Computed values

DFT-HSE06 gives the neutral Te self-interstitial in ordered W0.25Mo0.75S1.5Te0.5 (Pm) (24-atom host supercell) (remark: doubtful: the cells may differ in a second way, such as a distortion that only some of them made, so their differences needn't come from the stated change) a computed widest band gap in the vicinity of the Fermi level of 0.741 eV and a computed energy of the lowest unoccupied state relative to the highest occupied state of 0.741 eV.
HISS gives ordered Sn0.5Ge0.5Se (P2_1/m) a computed band-gap energy of 1.37 eV.
MACE-MPA-0 (machine-learned potential) gives In2SbSe (P4/mmm) a C44 of 17.81 GPa, a VRH Poisson's ratio of 0.296, a longitudinal wave velocity of the polycrystalline aggregate of 3.384 km/s, an isotropic aggregate VS of 1.821 km/s and a θD^el of 201.3 K.
DFT-PBEsol gives ordered In1.25Ga0.25Al0.5NP (Pm) an E_f of -0.22 eV per atom.